Simulation summary

| compound | case | theory | remark | change in work function on adsorption (ΔΦ) [eV] | absolute Hirshfeld spin moment of the adsorbate [μB] |
|---|---|---|---|---|---|
| CoCp(CO)2 adsorbed on bare Ti(0001) | adsorbed without dissociation, 0.84/nm² | r2SCAN+rVV10 | partly dissociated, with a bond stretched by over 18%; may include a change of the slab's magnetic state; the slab's magnetism is unchecked; the slab's magnetism is probably much exaggerated | -0.43 | 0.25 |